IrAgCuAl5 (P3m1) by LDA → density of states within about 0.2 eV of the Fermi level 0.344 states/eV per atom
ordered InSb0.2As0.8 (I4/mmm), under an applied pressure of 2 GPa by r2SCAN-L → density of states within about 0.2 eV of the Fermi level 0.524 states/eV per atom
CaCrO2 (P4/mmm), on the lattice of CaCuO2 by r²SCAN → density of states within about 0.2 eV of the Fermi level 0.469 states/eV per atom, mean Fermi velocity 2.669 10⁵ m/s, spin polarisation near the Fermi level 71.79 %, largest spin moment on one atom 2.855 μB
MnHg3Se4 (P-43m) by N12 → density of states within about 0.2 eV of the Fermi level 0.084 states/eV per atom, spin polarisation near the Fermi level 56.27 %, largest spin moment on one atom 4.042 μB, magnetocrystalline anisotropy (positive for an easy axis) 0.000 meV/atom, magnetocrystalline anisotropy per volume (positive for an easy axis) 0.000 MJ/m³, orbital moment of the most magnetic element 0.020 μB
InBi2 (P6/mmm), +0.8% [1-100] uniaxial strain by rev-vdW-DF2 → density of states within about 0.2 eV of the Fermi level 0.518 states/eV per atom
AuSn (P21/m) by GGA-PBEsol → density of states within about 0.2 eV of the Fermi level 0.407 states/eV per atom, mean Fermi velocity 9.593 10⁵ m/s
LaCu3Al2 (P6/mmm) by vdW-DF-cx (remark: doubtful) → density of states within about 0.2 eV of the Fermi level 0.430 states/eV per atom
CaCr2In4 (I4/mmm) by r²SCAN (remark: not the ground state) → density of states within about 0.2 eV of the Fermi level 0.414 states/eV per atom, spin polarisation near the Fermi level -1.11 %, shear modulus (Hill average) 25.57 GPa, Young's modulus (Hill average) 66.05 GPa, elastic constant C11 100.2 GPa, elastic constant C12 40.17 GPa
BaSrFe2O6 (P4/mmm), sheared by +6.75% between the [001] and [100] axes by vdW-DF → density of states within about 0.2 eV of the Fermi level 0.224 states/eV per atom, largest spin moment on one atom 2.906 μB
YNiPb2 (Cmcm) by revTPSS → density of states within about 0.2 eV of the Fermi level 0.494 states/eV per atom
CoNi3GeSi3 (R3), ε_biax = +3% in the (0001) plane by r2SCAN+rVV10 → density of states within about 0.2 eV of the Fermi level 0.313 states/eV per atom, energy relative to the unstrained cell 18.24 meV/atom, mean in-plane stress, positive in tension 8.093 GPa
Ga3AlNAs3 (P3m1) by SCAN → density of states within about 0.2 eV of the Fermi level 0.064 states/eV per atom
La2Co4InGa3 (P-4m2), +1% uniaxial strain along [001], other dimensions held by r²SCAN → density of states within about 0.2 eV of the Fermi level 0.606 states/eV per atom, energy relative to the unstrained cell 0.695 meV/atom, uniaxial stress, positive in tension 1.553 GPa
NpCo2Si2 (I4/mmm) by MVS (remark: not the ground state; doubtful) → density of states within about 0.2 eV of the Fermi level 0.984 states/eV per atom, spin polarisation near the Fermi level 22.68 %, largest spin moment on one atom 3.169 μB
TcCuF6 (R-3) by GGA-PBEsol (remark: doubtful: the average over energy may be far from the value at the Fermi level itself, and can even change the other way) → density of states within about 0.2 eV of the Fermi level 1.518 states/eV per atom
YAu2Ga2 (P4/nmm), at the lattice parameters of YCu2Ga2 by r²SCAN (remark: doubtful) → density of states within about 0.2 eV of the Fermi level 0.384 states/eV per atom
Hf6WSi (Pm-3) by HSE → density of states within about 0.2 eV of the Fermi level 1.110 states/eV per atom
Sc4IrAg2Zn (R-3m), under an applied pressure of 8 GPa by r2SCAN+SOC → density of states within about 0.2 eV of the Fermi level 0.614 states/eV per atom
Ta5Mo (Cmmm), under an applied pressure of 8 GPa by LDA → density of states within about 0.2 eV of the Fermi level 1.097 states/eV per atom
Ni2Ru7 (Immm) by r²SCAN → density of states within about 0.2 eV of the Fermi level 1.131 states/eV per atom
Sr3ScPt4 (P4/mmm) by LDA (VWN) (remark: doubtful) → density of states within about 0.2 eV of the Fermi level 0.409 states/eV per atom
Ni3Sb2 (Ibam), ε_biax = +2% in the (001) plane by AM05 → density of states within about 0.2 eV of the Fermi level 0.455 states/eV per atom
YCrFeCoC (Pmmm) by optPBE-vdW → density of states within about 0.2 eV of the Fermi level 0.918 states/eV per atom, spin polarisation near the Fermi level -8.97 %, largest spin moment on one atom 1.468 μB
L12 Ni3In, sheared by +1.5% between the [001] and [110] axes by LDA → density of states within about 0.2 eV of the Fermi level 1.399 states/eV per atom, mean Fermi velocity 1.967 10⁵ m/s, largest spin moment on one atom 0.000 μB, spin polarisation near the Fermi level -29.74 %, energy relative to the unstrained cell 0.958 meV/atom, shear stress 1.660 GPa